Calculated properties

We ran HSE06 on r²SCAN geometries on a Zn atom (with a share of the trapped electrons; neighbours O at 2.05, 2.08 and 2.34 Å; H at 2.16 Å; nearest metal Zn at 2.52 Å; 1.7 Å from the defect) at an O vacancy holding one H (charge -1; as H on metal; the missing O was bonded to 1 In and 3 Zn; nearest metals Zn at 1.7 Å, Zn at 1.9 Å, In at 2.1 Å, Zn at 2.6 Å and Zn at 2.9 Å) in amorphous In-Zn-O with In:Zn = 1:5 (remark: such values missed their lab check; a learned potential made the glass; it may ionize in a larger cell; metals trap two of the electrons, and in HSE06 such forms are almost never as stable as charge +1; the sign means little, as η is near 1) and found that its quadrupole coupling C_Q of ⁶⁷Zn is -20.8 MHz and its field-gradient asymmetry η is 0.83.
When a Zn atom (bonded to 4 O; 2.96 Å from the defect) at interstitial H (charge -1; as H on metal; nearest metals Ga at 1.8 Å, In at 1.9 Å, Zn at 3.0 Å, In at 3.4 Å and In at 3.4 Å) in a-In–Ga–Zn–O with cation ratio In:Ga:Zn = 3:1:1 is calculated with LAK on r²SCAN geometries (remark: such values missed their lab check; a learned potential made the glass; usually not the lowest form at this charge), the quadrupole coupling C_Q of ⁶⁷Zn is 18.9 MHz.
When a Zn atom (bonded to 4 O; 3.19 Å from the defect) at an O vacancy (charge 0; the missing O was bonded to 2 In and 2 Zn; nearest metals Zn at 1.5 Å, Zn at 1.6 Å, In at 2.3 Å, In at 2.6 Å and Zn at 2.9 Å) in amorphous In-Zn-O with In:Zn = 1:2 is calculated with r2SCAN (remark: such values missed their lab check; a learned potential made the glass), the quadrupole coupling C_Q of ⁶⁷Zn is 27.4 MHz and the field-gradient asymmetry η is 0.17.
We ran LAK on r²SCAN geometries on a Zn atom (bonded to 4 O; 3.91 Å from the defect) at interstitial H (charge -1; as a hydroxyl; nearest metals Ga at 2.4 Å, Ga at 2.5 Å, Ga at 2.6 Å, Ga at 2.6 Å and Ga at 2.9 Å) in amorphous Ga-Zn-O with Ga:Zn = 5:1 (remark: such values missed their lab check; a learned potential made the glass; metals trap two of the electrons; includes a lasting rearrangement of the glass) and found that its quadrupole coupling C_Q of ⁶⁷Zn is 21.4 MHz.
When a Zn atom (bonded to 4 O; 3.70 Å from the defect) at an O vacancy (charge +2; the missing O was bonded to 2 Ga and 1 Zn; nearest metals Ga at 2.0 Å, Ga at 2.4 Å, Zn at 2.9 Å, Ga at 3.0 Å and Zn at 3.7 Å) in amorphous Ga-Zn oxide (Ga:Zn = 2:1) is calculated with LAK on r²SCAN geometries (remark: such values missed their lab check; a learned potential made the glass; includes a lasting rearrangement of the glass), the quadrupole coupling C_Q of ⁶⁷Zn is 23.8 MHz.
When a Zn atom (bonded to 4 O; 2.33 Å from the defect) at an O vacancy holding two H (charge +2; as one H on metal and a hydroxyl; the missing O was bonded to 4 Zn; nearest metals Zn at 1.9 Å, Zn at 1.9 Å, Zn at 2.3 Å, Zn at 2.9 Å and Zn at 3.1 Å) in amorphous Ga-Zn-O with Ga:Zn = 1:5 is calculated with r2SCAN (remark: such values missed their lab check; a learned potential made the glass), the quadrupole coupling C_Q of ⁶⁷Zn is 24.8 MHz and the field-gradient asymmetry η is 0.33.
We ran r2SCAN on a Zn atom (bonded to 4 O; 2.66 Å from the defect) at an O vacancy holding two H (charge 0; as two H on metals; the missing O was bonded to 4 In; nearest metals In at 2.2 Å, In at 2.3 Å, In at 2.4 Å, In at 2.8 Å and Zn at 3.0 Å) in a-In–Ga–Zn–O with cation ratio In:Ga:Zn = 2:1:3 (remark: such values missed their lab check; a learned potential made the glass; the sign means little, as η is near 1) and found that its quadrupole coupling C_Q of ⁶⁷Zn is -24.4 MHz and its field-gradient asymmetry η is 0.93.
We ran LAK on r²SCAN geometries on a Zn atom (bonded to 5 O; 3.54 Å from the defect) at interstitial H (charge -1; as a hydroxyl; nearest metals In at 2.6 Å, In at 2.7 Å, In at 2.7 Å, In at 2.7 Å and In at 2.7 Å) in a-In–Ga–Zn–O with cation ratio In:Ga:Zn = 4:1:1 (remark: such values missed their lab check; a learned potential made the glass; the structure isn't a minimum in HSE06; it may ionize in a larger cell; metals trap two of the electrons, and in HSE06 such forms are almost never as stable as charge +1) and found that its quadrupole coupling C_Q of ⁶⁷Zn is -19.5 MHz.